DFT results

Formula	Space group	Method	Remark	Energy relative to the composition-weighted average of InBr and InCl in their Cmcm forms [meV/atom]
In$_{2}$BrCl	Pm, #6	GGA-PBE	doubtful: the cell and its end members may not have kept one structure	5.653